First-principles data

| compound | space group | method | CIELAB lightness | CIELAB red-green coordinate a* | CIELAB b* | C* value in CIELAB color space |
|---|---|---|---|---|---|---|
| Ba2CaMg3 | P4/mmm | r²SCAN | 79 | -2 | -2 | 3 |
| rhombohedral Sc₂Ag₄In | R3̄m | r²SCAN | 76 | -2 | 3 | 3 |
| tetragonal Zr₂Co₂Pt | P4/mbm | r²SCAN | 79 | 2 | 0.00 | 2 |
| monoclinic YScZr₂P₄ | P2/m | r²SCAN | 65 | -1 | -7 | 7 |
| HfZr5Ga3 | P63/mcm | r²SCAN | 76 | -1 | -1 | 1 |
| trigonal Pd₂InTe₃ | P3̄m1 | r²SCAN+rVV10 | 85 | -2 | 5 | 5 |
| La2Ni3AgSb4 | P-4m2 | r²SCAN | 76 | 0.00 | 6 | 6 |
| NiRh2 | Immm | r²SCAN | 90 | 0.00 | 4 | 4 |
| hexagonal CaMgGa₄ | P6̄m2 | r²SCAN | 86 | -3 | 0.00 | 3 |
| orthorhombic Hf₂Rh₃Pt₃ | Pmmm | r²SCAN | 75 | 3 | -8 | 9 |
| tetragonal Sr₂Cu₃AgP₄ | P4̄m2 | r²SCAN | 60 | 12 | -7 | 14 |
| orthorhombic YZn₂Ga | Amm2 | r²SCAN | 80 | -1 | -1 | 1 |
| hexagonal Ti₄SiC₂Sb | P6̄m2 | r²SCAN | 75 | -3 | 7 | 8 |
| tetragonal SrCu₂As₂ | I4/mmm | r²SCAN | 74 | -6 | 6 | 9 |
| tetragonal V₂Ir₉Pt | P4/mmm | r²SCAN | 87 | 1 | -1 | 1 |
| tetragonal FeRh₆Cu | P4/mmm | r²SCAN | 90 | 0.00 | 3 | 3 |
| hexagonal Dy₂Mn₃Cu₉P₇ | P6̄ | r²SCAN | 76 | 0.00 | 3 | 3 |
| monoclinic PtCuZn₄ | C2/m | r²SCAN | 83 | 1 | 6 | 6 |
| Sr2Au6InGa | C2/m | r²SCAN | 84 | 3 | -3 | 4 |
| Sr2AuGa4Al3 | P-4m2 | r²SCAN | 80 | -3 | -3 | 4 |
| tetragonal Sr₂Y₂Bi₂P | I4/mmm | r²SCAN+rVV10 | 66 | 3 | -6 | 7 |
| tetragonal SrNiPtGe₂ | I4̄m2 | r²SCAN | 69 | 2 | -8 | 8 |
| tetragonal La₂MgInN | P4/mmm | r²SCAN | 76 | 1 | 2 | 2 |
| hexagonal HfZnIn | P6̄m2 | r²SCAN | 74 | 1 | 2 | 2 |
| rhombohedral Fe₂Co₄GaSi | R3̄m | r²SCAN | 84 | -9 | 5 | 11 |
| monoclinic YPt₂Ge₂ | C2/m | r²SCAN | 75 | 3 | 7 | 7 |
| tetragonal LaSc₄Au₅ | P4/mmm | r²SCAN | 72 | 3 | 10 | 11 |
| orthorhombic KCaReH₉ | Pnma | r²SCAN | 48 | 13 | 16 | 21 |
| orthorhombic CaLaAgSi₃ | Fmmm | r²SCAN | 72 | -5 | -2 | 5 |
| tetragonal CaZr₂Pd₃ | P4/mmm | r²SCAN | 74 | 4 | 15 | 16 |
| hexagonal CoAuSe₂ | P6₃/mmc | r²SCAN | 71 | -1 | 4 | 4 |
| Y6AlTe5 | C2/m | r²SCAN+rVV10 | 63 | -3 | 9 | 9 |